Computed values

As2Se3 in the amorphous state, reaction Se-Se + HCl → Se-Cl + H-Se of one molecule with one Se-Se bond, at one 2.36 Å bond picked for a low transition state, with the attacked Se bonded to 1 Se and 1 As, and the leaving Se to 1 Se and 1 As at an angle of 99° to the bond, before the molecule comes
functional: r²SCAN+rVV10
remark: a learned potential made the glass
Bader charge of the attacked Se: -0.18 e
Bader charge of the leaving Se: -0.15 e

GeSe2 in the amorphous state, reaction Se-Se + HCl → Se-Cl + H-Se of one molecule with one Se-Se bond, at one 2.35 Å bond picked as typical, with the attacked Se bonded to 1 Se and 1 Ge, and the leaving Se to 1 Se and 1 Ge at an angle of 99° to the bond, with the molecule beside it, before it reacts
functional: r²SCAN+rVV10
remark: a learned potential made the glass
Bader charge of the attacked Se: -0.25 e
Bader charge of the leaving Se: -0.20 e
Bader charge of the molecule's Cl: -0.39 e
Bader charge of the transferred H: 0.31 e